DFT results

InGaPBi in Pmm2 / TPSS / density of states within about 0.2 eV of the Fermi energy 0.102 states/eV per atom
TaMnB4 in R3m / DFT-r2SCAN / density of states within about 0.2 eV of the Fermi energy 0.252 states/eV per atom / spin polarization P close to the Fermi level 50.99 % / highest spin moment of any atom 2.264 μB